Computed values

With HSE06, we obtain for the Ca_Hf-N_O associate in monoclinic hafnium(IV) oxide [P2₁/c] (charge +1, spin 1, on the O site with 3 Hf at a mean 2.08 Å, about C1 symmetry, nucleus: O with 1 N at 1.26 Å, 2 Hf at 2.30 to 2.36 Å and 1 Ca at 2.43 Å, 1.26 Å from the atom with the most spin) an a_iso(¹⁷O) of -20.6 MHz, a uniaxial hyperfine constant b of the oxygen-17 nucleus (A∥ = a + 2b) of 20.6 MHz, a ¹⁷O nuclear quadrupole coupling e²Qq/h of -8.53 MHz, a η_Q of 0.12, a net spin within the atom's Voronoi cell of 0.455 electrons and a PAW-sphere s spin population of the atom of 0.007 electrons.